Simulation summary

With r2SCAN+rVV10, we obtain for a sheet of Pt2SnHfS8 (remark: doubtful: it includes the strain energy of another functional's geometry) a mixing enthalpy ΔH_mix with respect to HfPtS4 and SnPtS4 in the same 2D structure of 19.47 meV atom⁻¹.